Simulation summary

According to DFT (r2SCAN), monoclinic barium strontium silver oxide (Ba2SrAg3O6) [C2/m, monoclinic] has an average bond length from Sr to its 8 closest atoms of 2.723 Å and an average bond length from Ba to its 8 closest atoms of 2.802 Å.